PET-MAD-S 1.6 (machine-learned potential) predicts that Si₃C [#12] has a volume of 14.8 Å³/atom.

HSE06 gives Sr₄PN₃ [#8] a computed band gap of 0.00 eV.

PBEsol predicts that BaSrAgAuO₄ [#2] has a bulk modulus of 85 GPa.

HSE06 gives Cs₂MgPbSe₄ [#121] a volume of 34.5 Å³/atom.

HSE12s+SOC predicts that Nb₆PtAg [#200] has a density of states within about 0.2 eV of the Fermi level of 0.895 states/eV per atom.

rMS-RPBEl predicts that Fe₂Bi₂O₇ [#12] has a largest spin moment on one atom of 2.460 μB.

HSE06 predicts that Ag₃Tl₂BiO₆ [#12] has a computed band gap of 2.08 eV.

r2SCAN gives Cs₂FCl [#166] a lowest optical phonon at the zone centre (negative if imaginary) of 49.85 cm⁻¹.